{"formula": "tetragonal Cu₂BeF₄", "sg": "I4̄2m", "xc": "r²SCAN", "density [g/cm³]": 4.531, "mean nearest-neighbor separation [angstrom]": 1.737, "lattice constant a [angstrom]": 5.499, "c-axis lattice parameter [angstrom]": 5.142, "mean Cu-site bond distance (CN = 4) [angstrom]": 2.196}
{"formula": "hexagonal CuO", "sg": "P6₃mc", "xc": "r²SCAN", "density [g/cm³]": 5.917, "mean nearest-neighbor separation [angstrom]": 1.923, "lattice constant a [angstrom]": 3.130, "c-axis lattice parameter [angstrom]": 10.52, "mean Cu-site bond distance (CN = 4) [angstrom]": 1.936, "measured": "CuO (C2/c): density 6.4 g/cm³ (293 to 298 K)"}
{"formula": "tetragonal Rh₆ScHf₃Y₂", "sg": "I4mm", "xc": "r²SCAN", "density [g/cm³]": 10.53, "mean nearest-neighbor separation [angstrom]": 2.793, "lattice constant a [angstrom]": 4.580, "c-axis lattice parameter [angstrom]": 20.68, "mean Sc-site bond distance (CN = 8) [angstrom]": 2.790}
{"formula": "rhombohedral Bi₆O₈Te", "sg": "R3̄", "xc": "r²SCAN", "density [g/cm³]": 7.799, "mean nearest-neighbor separation [angstrom]": 2.208, "lattice constant a [angstrom]": 6.950, "c-axis lattice parameter [angstrom]": 23.05, "mean Te-site bond distance (CN = 12) [angstrom]": 3.507}
{"formula": "monoclinic HgCu₂GeSeTe₃", "sg": "Cm", "xc": "GGA-PBEsol", "density [g/cm³]": 6.710, "mean nearest-neighbor separation [angstrom]": 2.494, "lattice constant a [angstrom]": 8.549, "unit-cell parameter b [angstrom]": 8.554, "c-axis lattice parameter [angstrom]": 7.200, "lattice angle β of the conventional cell [deg]": 125.9}
{"formula": "EuSe2", "sg": "Immm", "xc": "GGA-PBEsol", "density [g/cm³]": 6.676, "mean nearest-neighbor separation [angstrom]": 2.712, "lattice constant a [angstrom]": 4.137, "unit-cell parameter b [angstrom]": 5.711, "c-axis lattice parameter [angstrom]": 13.05, "minimum Eu–neighbor distance d_min [angstrom]": 2.879}
{"formula": "GeSi10C5", "sg": "P3m1", "case": "at 8 GPa", "xc": "r²SCAN", "density [g/cm³]": 3.562, "mean nearest-neighbor separation [angstrom]": 2.008, "shortest Ge–neighbor distance in the first coordination shell [angstrom]": 1.861, "largest Ge–ligand distance in the first coordination shell [angstrom]": 1.861, "volume change [%]": -17.14}
{"formula": "tetragonal BiZrEr", "sg": "P4/nmm", "xc": "GGA-PBEsol", "density [g/cm³]": 9.800, "mean nearest-neighbor separation [angstrom]": 3.128, "lattice constant a [angstrom]": 4.409, "c-axis lattice parameter [angstrom]": 8.150, "mean Er-site bond distance (CN = 5) [angstrom]": 3.176}
{"formula": "rhombohedral PbBr₂", "sg": "R3̄m", "xc": "r²SCAN+rVV10", "density [g/cm³]": 5.762, "mean nearest-neighbor separation [angstrom]": 3.044, "lattice constant a [angstrom]": 4.419, "c-axis lattice parameter [angstrom]": 37.53, "mean Pb-site bond distance (CN = 6) [angstrom]": 3.045, "measured": "PbBr2 (lead chloride type, Pnma): density 6.6 g/cm³"}
{"formula": "trigonal Ga₄NP₂As", "sg": "P3m1", "xc": "r²SCAN", "density [g/cm³]": 4.808, "mean nearest-neighbor separation [angstrom]": 2.225, "lattice constant a [angstrom]": 3.734, "c-axis lattice parameter [angstrom]": 12.29, "mean distance between the Ga site and its first-shell neighbors [angstrom]": 2.291}
{"formula": "monoclinic InAu", "sg": "P2₁/m", "xc": "r²SCAN", "density [g/cm³]": 12.17, "mean nearest-neighbor separation [angstrom]": 2.813, "lattice constant a [angstrom]": 6.273, "unit-cell parameter b [angstrom]": 3.835, "c-axis lattice parameter [angstrom]": 7.074, "lattice angle β of the conventional cell [deg]": 90.00}
{"formula": "cubic SnCoIrMn", "sg": "F4̄3m", "case": "-1% [110] uniaxial strain", "xc": "GGA-PBEsol", "density [g/cm³]": 12.41, "mean nearest-neighbor separation [angstrom]": 2.633, "shortest Mn–neighbor distance in the first coordination shell [angstrom]": 2.631, "largest Mn–ligand distance in the first coordination shell [angstrom]": 2.655, "mean transverse strain ε_trans [%]": 0.360}
{"formula": "orthorhombic Pb₂AgAu₂Pd₃", "sg": "Amm2", "xc": "r²SCAN", "density [g/cm³]": 13.81, "mean nearest-neighbor separation [angstrom]": 2.881, "lattice constant a [angstrom]": 4.684, "unit-cell parameter b [angstrom]": 6.145, "c-axis lattice parameter [angstrom]": 10.32, "mean distance between the Pd site and its first-shell neighbors [angstrom]": 2.928}
{"formula": "cubic NbFePb₂O₆", "sg": "Fm3̄m", "case": "+0.8% [110] uniaxial strain", "xc": "HSE", "remark": "not the ground state", "density [g/cm³]": 8.593, "mean nearest-neighbor separation [angstrom]": 2.146, "shortest Fe–neighbor distance in the first coordination shell [angstrom]": 2.007, "largest Fe–ligand distance in the first coordination shell [angstrom]": 2.023, "mean transverse strain ε_trans [%]": -0.224, "measured": "unstrained PbNb0.5Fe0.5O3 (alloy, rhombohedral perovskite, R3m): density 8.47 g/cm³ (ceramic, 298 K, X-ray density, X-ray diffraction)"}
{"formula": "tetragonal GaNi₆Al", "sg": "P4/mmm", "xc": "r²SCAN", "density [g/cm³]": 8.453, "mean nearest-neighbor separation [angstrom]": 2.495, "lattice constant a [angstrom]": 3.532, "c-axis lattice parameter [angstrom]": 7.066, "mean Al-site bond distance (CN = 12) [angstrom]": 2.495}
{"formula": "orthorhombic Co₆Fe₅Mn", "sg": "Cmmm", "xc": "GGA-PBEsol", "remark": "doubtful", "density [g/cm³]": 9.035, "mean nearest-neighbor separation [angstrom]": 2.435, "lattice constant a [angstrom]": 3.487, "unit-cell parameter b [angstrom]": 10.52, "c-axis lattice parameter [angstrom]": 6.891, "mean Co-site bond distance (CN = 12) [angstrom]": 2.461}
{"formula": "rhombohedral Cr₂FeScO₆", "sg": "R3", "xc": "r²SCAN", "remark": "not the ground state", "density [g/cm³]": 4.839, "mean nearest-neighbor separation [angstrom]": 1.977, "lattice constant a [angstrom]": 5.109, "c-axis lattice parameter [angstrom]": 13.70, "mean Fe-site bond distance (CN = 6) [angstrom]": 2.045}
{"formula": "tetragonal Cu₂AgAsSe₄", "sg": "P4̄2m", "xc": "GGA-PBEsol", "density [g/cm³]": 6.538, "mean nearest-neighbor separation [angstrom]": 2.485, "lattice constant a [angstrom]": 5.296, "c-axis lattice parameter [angstrom]": 5.668, "mean As-site bond distance (CN = 4) [angstrom]": 2.648}
{"formula": "rhombohedral Al₄Pd₂Mn", "sg": "R3̄m", "case": "magnetic moments reversed on every other (101̄0) plane", "xc": "GGA-PBEsol", "density [g/cm³]": 6.020, "mean nearest-neighbor separation [angstrom]": 2.537}
{"formula": "rhombohedral Ga₃InN₃As", "sg": "R3m", "xc": "r²SCAN", "density [g/cm³]": 6.072, "mean nearest-neighbor separation [angstrom]": 2.040, "lattice constant a [angstrom]": 3.146, "c-axis lattice parameter [angstrom]": 42.21, "mean N-site bond distance (CN = 4) [angstrom]": 1.962}
{"formula": "orthorhombic In₃Pd₄Sb", "sg": "Cmmm", "xc": "r²SCAN", "density [g/cm³]": 9.363, "mean nearest-neighbor separation [angstrom]": 2.741, "lattice constant a [angstrom]": 6.101, "unit-cell parameter b [angstrom]": 11.38, "c-axis lattice parameter [angstrom]": 4.555, "mean Pd-site bond distance (CN = 6) [angstrom]": 2.776}
{"formula": "LiNi2Al", "sg": "P4/mmm", "xc": "r²SCAN", "density [g/cm³]": 5.616, "mean nearest-neighbor separation [angstrom]": 2.440, "lattice constant a [angstrom]": 2.835, "mean Li-site bond distance (CN = 14) [angstrom]": 2.601}
{"formula": "monoclinic ZrHfBa₂Sb₄", "sg": "P2/m", "xc": "r²SCAN", "density [g/cm³]": 6.589, "mean nearest-neighbor separation [angstrom]": 3.087, "lattice constant a [angstrom]": 7.573, "unit-cell parameter b [angstrom]": 4.368, "c-axis lattice parameter [angstrom]": 8.252, "lattice angle β of the conventional cell [deg]": 107.8}
{"formula": "Rb2AgHoF6", "sg": "P4/mcc", "xc": "GGA-PBEsol", "density [g/cm³]": 4.975, "mean nearest-neighbor separation [angstrom]": 2.300, "lattice constant a [angstrom]": 6.479, "c-axis lattice parameter [angstrom]": 8.868}